Simulation summary

| formula | space group | theory | remark | E$_{form}$ [eV/atom] | measured |
|---|---|---|---|---|---|
| CoNiSi4 | R-3m | DFT-PBE | - | -0.44 | - |
| tetragonal AlCuTi$_2$ | P4/mmm, No. 123 | PET-OMAD-S (machine-learned potential) | - | -0.24 | - |
| 3C-CSi | F-43m, No. 216 | LAK | doubtful: it includes the strain energy of another functional's geometry | -0.30 | formation enthalpy -62.7 kJ/mol (3C, 298 K) |
| CuIn | Pm-3m | DFT-PBEsol | doubtful: it includes the strain energy of another functional's geometry | 0.16 | - |
| Sn4GeSi3 | Pmm2 | PET-OMat-S (machine-learned potential) | - | 0.13 | - |
| trigonal AsBGaP | P3m1, No. 156 | DFT-PBEsol | - | 0.03 | - |
| hexagonal AsMn$_3$P$_2$Ru$_3$ | P-62m, No. 189 | PET-OMat-S (machine-learned potential) | - | -0.38 | - |
| tetragonal C$_3$GeSn$_4$ | P-4m2, No. 115 | DFT-PBE | doubtful: it includes the strain energy of another functional's geometry | 0.74 | - |
| tetragonal Co$_9$EuGe$_4$ | I4/mcm, No. 140 | PBE+U | - | -0.20 | - |
| hexagonal MoReS$_2$Se$_2$ | P-6m2, No. 187 | PET-OMat-S (machine-learned potential) | doubtful: it includes the strain energy of another functional's geometry | -0.45 | - |
| orthorhombic Ge$_2$SiSn | Pmm2, No. 25 | PET-OMAD-S (machine-learned potential) | - | 0.08 | - |
| cubic Cu$_4$PtY | F-43m, No. 216 | DFT-r2SCAN | doubtful: it includes the strain energy of another functional's geometry | -0.40 | - |
| rhombohedral C$_3$Ge$_2$Si$_4$Sn | R3m, No. 160 | DFT-PBE | doubtful: it includes the strain energy of another functional's geometry | 0.38 | - |
| tetragonal CdMgSeTe | P4/mmm, No. 123 | DFT (LDA) | - | -0.66 | - |
| ilmenite-type MgSnO3 | R-3 | DFT-PBE | - | -2.06 | - |
| rhombohedral Ge$_3$N$_8$Si$_3$ | R3, No. 146 | DFT-PBE | doubtful: it includes the strain energy of another functional's geometry | -0.46 | - |
| orthorhombic C$_4$Nb$_2$RuW | Pmm2, No. 25 | revPBE | doubtful: it includes the strain energy of another functional's geometry | -0.08 | - |
| monoclinic BaHf$_2$O$_6$Pb | Cm, No. 8 | DFT-r2SCAN | doubtful | -3.30 | - |
| monoclinic AlAsGaP | C2, No. 5 | DFT-PBEsol | - | -0.42 | - |
| Co3Ni2Si10 | C2/m | DFT (LDA) | - | -0.60 | - |
| tetragonal HfO$_8$Zr$_3$ | P-42m, No. 111 | DFT-PBEsol | - | -3.53 | - |
| cubic AuGaH$_6$Rb$_2$ | Fm-3m, No. 225 | MS2 | doubtful: it includes the strain energy of another functional's geometry | 0.00 | - |
| cubic CsF$_3$Mg | Pm-3m, No. 221 | LAK | - | -3.55 | - |
| trigonal C$_4$Ge$_2$Pb$_3$Sn$_3$ | P3m1, No. 156 | DFT (LDA) | doubtful: it includes the strain energy of another functional's geometry | 1.00 | - |
| cubic Ba$_2$PSbTe$_6$ | Fm-3m, No. 225 | revPBE+D3(BJ) | doubtful: it includes the strain energy of another functional's geometry | -0.50 | - |
| orthorhombic C$_2$Si$_2$SnTa | Imm2, No. 44 | optB88-vdW | doubtful: it includes the strain energy of another functional's geometry | 0.29 | - |
| trigonal GeSi$_2$ | P-3m1, No. 164 | PET-OMat-S (machine-learned potential) | - | 0.02 | - |
| hexagonal CMnMoN | P-6m2, No. 187 | SevenNet-0 (machine-learned potential) | - | -0.14 | - |
| tetragonal La$_2$MgO$_4$ | I4/mmm, No. 139 | MACE-MPA-0 (machine-learned potential) | - | -3.31 | - |
| hexagonal Cl$_9$K$_3$Mo$_2$ | P6$_3$/mmc, No. 194 | DFT-PBE | - | -1.40 | - |
| Ag2InGaTe4 | Ama2 | PBE+D3(BJ) | doubtful: it includes the strain energy of another functional's geometry | -0.14 | - |
| tetragonal CoFe$_3$Ni$_2$ | P4/mmm, No. 123 | DFT-PBEsol | doubtful: it includes the strain energy of another functional's geometry | 0.00 | - |